{"formula": "Zr3O4", "sg": "#25", "xc": "DFT (r2SCAN)", "net magnetization [Bohr magnetons per atom]": 0.00}
{"formula": "Si16C15N", "sg": "#217", "xc": "DFT (r2SCAN)", "net magnetization [Bohr magnetons per atom]": 0.00}
{"formula": "MgZn2O3", "sg": "R3m", "xc": "DFT (r2SCAN)", "net magnetization [Bohr magnetons per atom]": 0.00}
{"formula": "MgGeN2 (magnesium germanium nitride)", "sg": "#122", "xc": "DFT (r2SCAN)", "net magnetization [Bohr magnetons per atom]": 0.00}